the aqueous cleavage of the Si-Ge bond of Si(OH)3-GeH3 (a cluster model of SiGe) by HF2⁻, 3 further explicit waters, etchant at 1 mol/L, associative path by ωB97M-V/SMD//B3LYP-D4 (remark: this method missed its lab check; ωB97M-V's barriers for Ge and SiGe are far above those from measured etch rates) -> Gibbs energy barrier at 25 °C (largest rise from the reactants or any minimum reached first) 40.2 kJ/mol, log10 of the Eyring rate per bond in s⁻¹ (25 °C, 1 mol/L of etchant) 5.7, log10 of the second-order Eyring rate constant per bond in L mol⁻¹ s⁻¹ (25 °C, dilute limit) 5.7
Mo(110), with half a layer of O in threefold hollows (2×1), C atom (bonded to H and 2 C, and to 2 Mo of the surface) of intact adsorbed (benzene)(1,3-cyclohexadiene)ruthenium, coverage 0.89 per nm² by r2SCAN on r2SCAN+rVV10 geometries (remark: partly dissociated, with a bond stretched by over 18%; at best metastable, as a reacted form is lower) -> Bader charge of C (ground state) -0.30 e, Bader charge of C (with the core hole, counting its charge) -1.26 e, adsorbate's gain of Bader electrons with the core hole (which overstates the charge transfer) 0.80
surface reaction IrF2* + H* ⟶ IrF* + HF* on the Al/Ir-terminated IrAl(110) slab by harmonic transition-state theory on rev-vdW-DF2 (remark: this method missed its lab check on barriers; the surface itself rearranges; a lower path, on which other bonds change too, may exist; only an estimate, as no saddle converged; further bonds break past the saddle) -> log10 of the forward rate constant in s⁻¹ (200 °C, per site at unit coverages) -1.4, log10 of the forward rate constant in s⁻¹ (300 °C, per site at unit coverages) 1.1, log10 of the forward rate constant in s⁻¹ (400 °C, per site at unit coverages) 2.8, log10 of the backward rate constant in s⁻¹ (300 °C, per site at unit coverages) 4.9
NbF5 + SiH2Cl2 → Nb(SiHCl2)F4 + HF (silylation, gas phase) by transition-state theory with Eckart tunneling on PBE0-D3(BJ)//ωB97X-D3(BJ) (remark: not checked against measurements) -> log10 of the rate constant in cm³ molecule⁻¹ s⁻¹ (100 °C, high-pressure limit) -36.3, log10 of the rate constant in cm³ molecule⁻¹ s⁻¹ (200 °C, high-pressure limit) -31.7, log10 of the rate constant in cm³ molecule⁻¹ s⁻¹ (300 °C, high-pressure limit) -28.6, log10 of the rate constant in cm³ molecule⁻¹ s⁻¹ (400 °C, high-pressure limit) -26.4
isolated slab with 6 metal-atom layers built from bulk P42/nmc ZrO2 in the (110) orientation, indexed using lattice parameters 3.6, 3.6 and 5.2 Å, 1×2 simulation cell, nothing adsorbed, symmetry-restricted geometry by r2SCAN on r2SCAN+rVV10 geometries (remark: not checked against measurements) -> energy of the crystal that it was cut from relative to the bulk monoclinic (P21/c) phase 79.8 meV per cation
CN adlayer on the Si-terminated MoSi2(112) surface (tetragonal phase), slab area 1.24 × 10⁻¹⁴ cm² per cell by rev-vdW-DF2 (remark: the surface itself rearranges; at best metastable in rev-vdW-DF2; lies above a mixture of thinner and denser layers in rev-vdW-DF2) -> work function (6.5 per nm²) 8.15 eV, mean Bader charge per adsorbate (6.5 per nm²) -0.83 e
m-phase HfO2 (P21/c) containing lanthanum at 6.25% and niobium at 6.25% of all cations, no applied stress, one SQS realization with cell contents Hf28La2Nb2O64 by HSE06 -> mean static permittivity (at fixed strain) 19.3, lowest principal static permittivity (at fixed strain) 15.7, middle principal static permittivity (at fixed strain) 20.0, highest principal static permittivity (at fixed strain) 22.3
V_O with added N near the a-Al2O3/a-InGaZnO4 interface, within non-crystalline Al2O3, 5.1 Å from interface no. 2 by HSE06 (remark: one site in one model; includes a wider rearrangement of the stack; a lower structure may be missing; not checked against measurements) -> binding energy (positive if bound) relative to a free N atom (charge +2 before and after) 1.58 eV, binding energy (positive if bound) relative to a free N atom (Fermi level at the CBM of amorphous InGaZnO4) 2.45 eV
interstitial Cl in amorphous In-Ga-Zn oxide (In:Ga:Zn = 2:1:2), charge -1, as a chloride ion, with Cl bonded to Zn at 2.53 Å, In at 2.57 Å, Zn at 2.66 Å by r2SCAN (remark: a learned potential made the glass) -> highest harmonic wavenumber of the defect's atoms, with the host held 245 cm-1, Bader charge of that Cl -0.69 e
reduced-density amorphous InGaZnO4 (ρ = 5.53 g cm⁻³), Ga atom (neighbours O at 1.82, 1.83 and 1.87 Å; H at 1.64 Å; nearest metal Ga at 3.11 Å; 1.64 Å from the defect) at an O vacancy holding two H (charge 0; as two H on metals; the missing O was bonded to 3 In and 1 Ga; nearest metals Ga at 1.9 Å, In at 2.3 Å, In at 2.4 Å, In at 2.8 Å and In at 3.6 Å) by r2SCAN (remark: such values missed their lab check; a learned potential made the glass; includes a lasting rearrangement of the glass) -> quadrupole coupling C_Q of ⁷¹Ga -13.1 MHz, field-gradient asymmetry η 0.16
clean RuAl(110), Ge atom (in GeH2; bonded to 2 H, and to 2 Ru of the surface) of reacted GeH4 (split into GeH2 (on Ru) and 2 × H (on Ru)), adsorption density 1.00 nm⁻² by RPBE ΔSCF on r2SCAN+rVV10 geometries (remark: its lab check passed, but had no case like this; a 3p hole stands in for the 3d one; other products may be lower) -> core-level Ge 3d5/2 binding energy (from the Fermi level, calibrated to one measured line) 28.63 eV
AlMe2Cl adsorbed on bare rutile GeO2(110), coverage 0.93 per nm², reacted: split into AlCH3Cl (on O) and CH3 (on Ge), 1 Al-C bond opened by HSE06-D3//r2SCAN+rVV10 (remark: not checked against measurements; depends on the slab's thickness; counts from the monomer, though the vapour can be largely dimers; other products may be lower) -> reactive adsorption energy from the gas (negative if exothermic) -3.78 eV
shorted capacitor of (0001)-oriented wurtzite-type AlN with (001)-oriented, SrO-terminated SrIrO3 electrodes, film thickness 8 cation planes, cubic perovskite SrIrO3 electrodes strained to the film, sharp interfaces, single domain by TASK on r2SCAN+rVV10 geometries (remark: the same calculation in r2SCAN+rVV10 missed its lab check; an electrode reconstructed; carriers spilled into the film in r2SCAN+rVV10, so barriers and fields reflect a pinned band edge, not the interface; includes any change in the interface's bonding) -> change in the electron barrier on polarization switching (pointing away from the electrode minus toward it) 3.35 eV
reactant complex of the gas-phase ligand exchange Pt(CH3)2(cod) + AlH3 → PtH(CH3)(cod) + AlH2(CH3), singlet; cod: 1,5-cyclooctadiene by PW6B95-D3(BJ)//ωB97X-D3(BJ) (remark: not checked against measurements) -> enthalpy at 298 K relative to the separated reactants -77.8 kJ/mol
otherwise H-covered 4H-SiC(0001) with bilayer steps, reaction N2(g) → N2* (addition to dangling bonds; one N atom bonds to each site) at two neighbouring atoms of a step's edge (bare C and bare C), 2.62 nm² cell by HSE06-D3(BJ)//r2SCAN+rVV10 (remark: not checked against measurements) -> adsorption energy before reaction (negative if bound) -0.15 eV, reaction energy (from the separated reactants to the product) 0.52 eV
non-crystalline In–Ga–Zn oxide with [In]:[Ga]:[Zn] = 2:1:1, O atom (bonded to 2 In, 1 Ga and 1 Zn; 2.90 Å from the defect) at an O vacancy (charge 0; the missing O was bonded to 2 In and 1 Ga; nearest metals Ga at 1.6 Å, In at 1.9 Å, In at 2.6 Å, Zn at 2.7 Å and Zn at 2.9 Å) by r2SCAN (remark: such values missed their lab check; a learned potential made the glass) -> quadrupole coupling C_Q of ¹⁷O 3.71 MHz, field-gradient asymmetry η 0.74
gas-phase conversion of SiBr4 to SiBr3NHNH2 via protonolysis by N2H4 with release of HBr by transition-state theory with Eckart tunneling on ωB97M-V//ωB97X-D3(BJ) (remark: this method missed its lab check on rates) -> log10 of the reaction probability per collision (100 °C, high-pressure limit) -10.1, log10 of the reaction probability per collision (200 °C, high-pressure limit) -9.1, log10 of the reaction probability per collision (300 °C, high-pressure limit) -8.4, log10 of the reaction probability per collision (400 °C, high-pressure limit) -7.9
interstitial hydrogen close to the interface between pseudomorphic Al0.25Ga0.75N and GaN(0001), 0.1 Å into the Al0.25Ga0.75N from interface 2, the N face, (000-1), of GaN against Al0.25Ga0.75N, bonded to 1 Ga + 1 N at charge +1, bonded to 1 Al + 2 Ga at charge -1 by HISS (remark: one site in one model; the same calculation in HSE06 missed its lab check) -> transition level above valence band of GaN (+1/-1) 3.23 eV
the gas-phase reaction Hf(NHMe)(NMe2)3 → HfH(NMe2)3 + HN=CH2 by transition-state theory on r2SCAN-D4//PBE0-D3(BJ) (remark: not checked against measurements; the saddle lies below the separated products) -> log10 of the high-pressure rate constant in s⁻¹ (200 °C) -8.2, log10 of the high-pressure rate constant in s⁻¹ (300 °C) -4.5, log10 of the high-pressure rate constant in s⁻¹ (400 °C) -2.0
α-AlF3 (space group R-3c), boron atom occupying an aluminum lattice site by r2SCAN with HSE06 band edges + a polaron self-interaction correction (remark: such peaks were too low in GaN) -> emission peak if radiative (electron capture at charge +1) 4.65 eV
C15 Al2Sc (space group Fd-3m) by PBEsol + Boltzmann transport (remark: the same calculation in r2SCAN missed its lab check) -> phonon-limited resistivity at 295 K 18.4 μΩ cm, phonon-limited resistivity at 373 K 24.1 μΩ cm, phonon-limited resistivity at 673 K 44.1 μΩ cm
C54 TiSi2, niobium atom occupying a titanium lattice site by r2SCAN (remark: not checked against measurements) -> relaxation volume 1.8 Å³, slope of the formation energy with tensile biaxial strain in the (001) plane -31 meV/%, slope of the formation energy with tensile strain under uniaxial stress along [100] -17 meV/%
amorphous indium-zinc oxide (5:1 In:Zn), O atom (neighbours In at 2.03 Å (which has 4 O), In at 2.15 Å (5 O), In at 2.26 Å (6 O); 2.08 Å from the defect) at an O vacancy holding one H (charge 0; as H on metal; the missing O was bonded to 3 In and 1 Zn; nearest metals Zn at 2.1 Å, In at 2.1 Å, In at 2.2 Å, In at 2.4 Å and In at 3.4 Å) by LAK on r2SCAN geometries (remark: not checked against measurements; a learned potential made the glass; it may ionize in a larger cell; this form is never the stable one in HSE06) -> isotropic ¹⁷O hyperfine coupling -43.2 MHz, principal ¹⁷O hyperfine value (smallest in size) -29.6 MHz, principal ¹⁷O hyperfine value (middle in size) -29.9 MHz, principal ¹⁷O hyperfine value (largest in size) -70.2 MHz
GaF3(01-12) at its fivefold site, reaction Ga* + F* + HCl(g) → GaCl* + HF(g) at a top Ga atom (originally bonded to 5 F), 2.01 nm² cell by HSE06-D3(BJ)//r2SCAN+rVV10 (remark: not checked against measurements; a state may be metastable) -> reaction energy of the ligand's uptake -0.10 eV
gaseous AlMe, name: methylaluminium by ωB97X-D3(BJ) -> zero-point energy 0.916 eV, lowest harmonic wavenumber 452 cm-1, highest harmonic wavenumber 3093 cm-1
polar Pca2₁ HfO2 containing Y on 6.25% of cation sites together with compensating O-site vacancies on 1.56% of O sites, (001)-oriented film at +1% biaxial strain, single Hf30Y2O63 special quasirandom structure by PBEsol (remark: not checked against measurements) -> lattice constant a 5.293 Å, lattice constant b 5.083 Å, lattice constant c 5.039 Å
monoclinic HfO2(001) after amination, with bridge-bonded NH2 at 3.8 nm⁻² and bridge-bonded OH at 3.8 nm⁻² by HSE06 ΔSCF on r2SCAN+rVV10 geometries (remark: its lab check passed, but had no case like this; the surface is metastable, as it has a lower form) -> core-level O 1s binding energy (interior line, about 5 Å deep, from the vacuum level, calibrated to one measured line) 534.70 eV
non-crystalline In–Ga–Zn oxide with [In]:[Ga]:[Zn] = 3:1:1, In atom (neighbours O at 2.04, 2.21, 2.21, 2.23 and 2.29 Å; H at 1.90 Å; nearest metal In at 3.02 Å; 1.9 Å from the defect) at an O vacancy holding one H (charge 0; as H on metal; the missing O was bonded to 3 In; nearest metals In at 1.9 Å, In at 2.1 Å, In at 2.5 Å, Zn at 2.6 Å and In at 3.6 Å) by r2SCAN (remark: not checked against measurements; a learned potential made the glass; this method's Ga and In couplings were 30 to 70% too small in two measured radicals; the isotropic part lacks core polarization; this form is never the stable one in HSE06) -> isotropic ¹¹⁵In hyperfine coupling 163 MHz, principal ¹¹⁵In hyperfine value (smallest in size) 151 MHz, principal ¹¹⁵In hyperfine value (middle in size) 152 MHz, principal ¹¹⁵In hyperfine value (largest in size) 185 MHz
organosilicate glass (SiCOH) with two methyl groups to three Si (modelled as Si27C18O45H54), reaction Si-CH3 + HCl → Si-Cl + CH4 of one molecule with one Si-CH3 bond, at one 1.84 Å bond picked as typical, with the attacked Si bonded to 3 O and 1 C, and the leaving C to 3 H and 1 Si at angles of 107°, 112° and 113° to the bond by r2SCAN on r2SCAN+rVV10 geometries (remark: the same calculation in r2SCAN+rVV10 missed its lab check on reaction energies; the glass is a bond-switching model) -> reaction energy (from the free gas and the empty glass, with the by-product removed to the gas, negative if favourable) -1.06 eV
gas-phase F-loss channel [OsO3F2]⁺ → [OsO3F]⁺ + F by ωB97M-V//ωB97X-D3(BJ) (remark: not checked against measurements; the double hybrid and the other functionals disagree) -> dissociation energy at 0 K 0.38 eV
wurtzite-structure GaN with 8.33% of its cation sites occupied by B, (0001) film biaxially strained by -1%, one Ga44B4N48 SQS, P reversal in 48 f.u., lowest path found, path unconstrained by LDA (remark: not checked against measurements) -> switching barrier 125.6 meV per formula unit
the gas-phase dissociative ionization e⁻ + Hf(OEt) → Hf + OEt⁺ (rearranged) + 2 e⁻ by B2GP-PLYP-D3(BJ)//ωB97X-D3(BJ) (remark: not checked against measurements; an atom's spin-orbit lowering may be too small) -> thermochemical threshold energy at 0 K 11.59 eV